DFT results

According to r2SCAN meta-GGA, Bi4Ru3IrO14 [#166] has a ρ of 9.38 g/cm3, an energy above the convex hull of competing phases of 6 meV atom⁻¹, an atomisation energy per atom of 4.60 eV atom⁻¹ and a DOS at the Fermi level of 0.28 per eV per atom.

At the r2SCAN meta-GGA level, ZnBeIn4S8 [#216] shows an average volume per atom of 20.7 Å³ per atom.